DFT results

P-6m2 TaN(10-10) on P63/mmc MoTe2(0001) / r²SCAN+rVV10 / shortest distance across the interface 3.35 Å / interface dipole 0.50 eV
hexagonal TaB2(10-11) on tetragonal TbVO4(110) / r²SCAN+rVV10 / shortest distance across the interface 2.05 Å / interface dipole -0.23 eV
I4/mmm ZrAl3(001) on Pnma PbCl2(100) / r²SCAN+rVV10 / shortest distance across the interface 2.45 Å / interface dipole -1.67 eV
cubic PaAs(100) on cubic LaP(100) / r²SCAN+rVV10 / shortest distance across the interface 2.77 Å / interface dipole -0.20 eV